Q: What does rev-vdW-DF2 give for (CH3)2NNH2* decomposition to CH3N(CH2)NH2* and H* on the (111) face of rhodium carrying 1.9 acetylacetonate groups per square nanometer (1.57 nm² cell, acac: acetylacetonate) (remark: this method missed its lab check on clean surfaces' barriers; the barrier may be too high, as the path starts above the reactants' lowest state; the clean surface's cell may differ in width)?
A: The ΔE<sub>TS</sub> relative to the clean surface (gas-phase reference for both) is 0.03 eV.

Task: estimate the RPBE//rev-vdW-DF2 result for the reaction Pt(CH3)2(CO)2* + H* → Pt(CH3)(CO)2* + CH4* on Si-terminated PtSi(011) (axes b < a < c) precovered with 2.5 H per nm² (simulation cell of 1.58 nm² in the surface plane).
Answer: ΔE<sub>TS</sub> relative to the clean surface (gas-phase reference for both) 0.06 eV

Q: What does r2SCAN+rVV10//rev-vdW-DF2 give for SiH<sub>3</sub>Cl* → SiH<sub>3</sub>* + Cl* on I-precovered, Si-terminated Mo<sub>3</sub>Si(110) (5.9 I/nm²) (simulation cell of 1.35 nm² in the surface plane) (remark: the same calculation in rev-vdW-DF2 missed its lab check on clean surfaces' barriers; it binds differently on the clean surface)?
A: The ΔE<sub>TS</sub> relative to the clean surface (gas-phase reference for both) is 2.67 eV.

Task: estimate the RPBE//rev-vdW-DF2 result for RuOF4* → RuF4* + O* on Ru(0001) precovered with 15.7 Zn/nm² (cell cross-section 1.02 nm^2) (remark: the barrier may be far too high, as the path may not begin at the reactant's lowest pose; it binds differently on the clean surface).
Answer: ΔE<sub>TS</sub> relative to the clean surface (gas-phase reference for both) 2.24 eV

Q: What does optB88-vdW//rev-vdW-DF2 give for the reaction CH3OH* → CH3O* + H* on Mo(110) precovered with 2.3 acac per nm² (1.75 nm² cell, acac: acetylacetonate) (remark: the same calculation in rev-vdW-DF2 missed its lab check on clean surfaces' barriers; the layer has a lower arrangement that the search missed; the barrier may be too high, as the path starts above the reactants' lowest state; the clean surface's cell may differ in width)?
A: The ΔE<sub>TS</sub> relative to the clean surface (gas-phase reference for both) is 0.40 eV.

Q: What does optB88-vdW//rev-vdW-DF2 give for the reaction Co(iPr-amd)2* → Co(CH3CH(CH3)NC(CH3)NC(CH3)CH3)(iPr-amd)* + H* on Co/Si-terminated CoSi(100) precovered with 5.1 Cl per nm² (1.56 nm² cell, iPr-amd: N,N'-diisopropylacetamidinate) (remark: the same calculation in rev-vdW-DF2 missed its lab check on clean surfaces' barriers; it binds differently on the clean surface)?
A: The ΔE<sub>TS</sub> relative to the clean surface (gas-phase reference for both) is 2.45 eV.

Task: estimate the RPBE//rev-vdW-DF2 result for the reaction Si2H6* → SiH3SiH2* + H* on Si-terminated IrSi(011) (axes b < a < c) precovered with 4.4 PF3 per nm² (simulation cell of 1.57 nm² in the surface plane) (remark: the saddle has no imaginary mode on a rigid slab; it binds differently on the clean surface; the top lies below the separated reactants or products).
Answer: ΔE<sub>TS</sub> relative to the clean surface (gas-phase reference for both) 0.30 eV

Q: What does r2SCAN+rVV10//rev-vdW-DF2 give for the reaction AlH3(N(CH3)3)* → AlH2(N(CH3)3)* + H* on Al/Ni-terminated NiAl(110) precovered with 1.2 iPr-dad per nm² (1.64 nm² cell, iPr-dad: 1,4-diisopropyl-1,4-diazabutadiene) (remark: the same calculation in rev-vdW-DF2 missed its lab check on clean surfaces' barriers; the clean surface's cell may differ in width)?
A: The ΔE<sub>TS</sub> relative to the clean surface (gas-phase reference for both) is 0.07 eV.

Q: What does r2SCAN+rVV10//rev-vdW-DF2 give for the reaction H2* → 2 H* on Si-terminated C54-TiSi2(111) precovered with 17.6 H per nm² (simulation cell of 1.36 nm² in the surface plane) (remark: the same calculation in rev-vdW-DF2 missed its lab check on clean surfaces' barriers; the layer has a lower arrangement that the search missed; the barrier may be too high, as the path starts above the reactants' lowest state; the surface itself rearranges; the layer rearranges into a higher form than its reference, and a lower one may exist; the search may have missed a lower arrangement of the layer; may include a further rebuilding of the surface; DFT didn't follow the whole path; it binds differently on the clean surface)?
A: The ΔE<sub>TS</sub> relative to the clean surface (gas-phase reference for both) is 0.42 eV.

Q: What does optB88-vdW//rev-vdW-DF2 give for AlCl3* → AlCl2* + Cl* on Al-precovered Al/Ir-terminated IrAl(110) (3.9 Al/nm²) (cell cross-section 1.02 nm^2) (remark: the same calculation in rev-vdW-DF2 missed its lab check on clean surfaces' barriers; the clean surface's value is doubtful)?
A: The ΔE<sub>TS</sub> relative to the clean surface (gas-phase reference for both) is 0.26 eV.

Q: What does optB88-vdW//rev-vdW-DF2 give for the reaction SiHCl3* → SiCl3* + H* on Si-terminated CoSi2(111) precovered with 0.7 iPr-dad per nm² (1.49 nm² cell, iPr-dad: 1,4-diisopropyl-1,4-diazabutadiene) (remark: the same calculation in rev-vdW-DF2 missed its lab check on clean surfaces' barriers; DFT didn't follow the whole path; the clean surface's cell may differ in width)?
A: The ΔE<sub>TS</sub> relative to the clean surface (gas-phase reference for both) is -0.26 eV.

Q: What does r2SCAN+rVV10//rev-vdW-DF2 give for CH<sub>3</sub>OH(ad) → CH<sub>3</sub>O(ad) + H(ad) on EtCp/Ir(111) (EtCp precoverage 1.9 × 10¹⁴ cm⁻²) (simulation cell of 1.61 nm² in the surface plane) (remark: the same calculation in rev-vdW-DF2 missed its lab check on clean surfaces' barriers; it binds differently on the clean surface; the clean surface's cell may differ in width)?
A: The ΔE<sub>TS</sub> relative to the clean surface (gas-phase reference for both) is 0.05 eV.